Simulation summary

| Crystal | Space group | Case | Functional | Remark | Result |
|---|---|---|---|---|---|
| ErFe2Si2 | I4/mmm | +2% biaxial strain in the (001) plane | HSE06 | doubtful | N(E) within ~0.2 eV of E$_{F}$ 0.250 states/eV per atom |
| Ga3Al2N3P2 | R3m | on the lattice of Ga3Al2N3As2 | LDA | - | N(E) within ~0.2 eV of E$_{F}$ 0.081 states/eV per atom |
| hexagonal Mg$_{3}$Y$_{3}$AuSi$_{2}$ | P-62m | - | r2SCAN | - | N(E) within ~0.2 eV of E$_{F}$ 0.243 states/eV per atom |
| tetragonal Cr$_{2}$In | I4/mmm | - | r2SCAN | - | N(E) within ~0.2 eV of E$_{F}$ 0.781 states/eV per atom; average Fermi velocity 3.340 10⁵ m/s |
| cubic ordered Zr$_{0.5}$Ti$_{0.5}$Zn$_{2}$ | F-43m | - | BEEF-vdW | - | N(E) within ~0.2 eV of E$_{F}$ 0.574 states/eV per atom; electron spin polarization in an energy window around E$_{F}$ -4.59 %; largest local magnetic moment (spin contribution) 1.156 Bohr magnetons |
| trigonal Mg$_{6}$Au$_{2}$Pd | P-3m1 | - | r2SCAN+SOC | - | N(E) within ~0.2 eV of E$_{F}$ 0.288 states/eV per atom |
| monoclinic V$_{5}$Ni | P2/m | +1% biaxial strain in the (001) plane | r2SCAN+rVV10 | - | N(E) within ~0.2 eV of E$_{F}$ 1.185 states/eV per atom; E$_{strained}$ − E$_{unstrained}$ 2.111 meV per atom; mean in-plane normal stress in the tension-positive convention 2.454 GPa |
| rhombohedral Bi$_{4}$Se$_{2}$S | R-3m | - | r2SCAN+D3(BJ) | - | N(E) within ~0.2 eV of E$_{F}$ 0.090 states/eV per atom |
| hexagonal AuAg$_{3}$ | P6$_{3}$/mmc | - | PBEsol | - | N(E) within ~0.2 eV of E$_{F}$ 0.302 states/eV per atom |
| tetragonal Pt$_{2}$CuSi | P4/mmm | - | PBEsol+SOC | - | N(E) within ~0.2 eV of E$_{F}$ 0.352 states/eV per atom; average Fermi velocity 5.812 10⁵ m/s |
| SrCaMg4Si2Sn2 | Amm2 | - | LDA | - | N(E) within ~0.2 eV of E$_{F}$ 0.356 states/eV per atom |
| MgY2Au | P4/mmm | - | r2SCAN | - | N(E) within ~0.2 eV of E$_{F}$ 0.747 states/eV per atom; average Fermi velocity 4.093 10⁵ m/s; direction-averaged ω$_{p}$ 4.033 eV; in-plane Drude plasma frequency 4.304 eV; Drude plasma frequency for light polarized along c 3.428 eV; ⟨ρλ⟩ (orientational average) 14.13 10⁻¹⁶ Ω m² |
| La2AgCu | Fm-3m | - | HSE06 | - | N(E) within ~0.2 eV of E$_{F}$ 0.709 states/eV per atom; average Fermi velocity 3.729 10⁵ m/s; shear modulus (VRH average) 19.55 GPa; VRH-averaged elastic modulus E 51.99 GPa; elastic modulus C$_{11}$ 73.38 GPa; elastic modulus C$_{12}$ 39.55 GPa |
| tetragonal Zn$_{3}$Cu | I4/mmm | - | PBEsol | - | N(E) within ~0.2 eV of E$_{F}$ 0.232 states/eV per atom; average Fermi velocity 11.13 10⁵ m/s |
| trigonal WNbS$_{2}$Se$_{2}$ | P3m1 | - | mBEEF | - | N(E) within ~0.2 eV of E$_{F}$ 0.467 states/eV per atom |
| trigonal WHf$_{2}$S$_{5}$Te | P3m1 | - | HSE06+D3(BJ) | - | N(E) within ~0.2 eV of E$_{F}$ 0.296 states/eV per atom |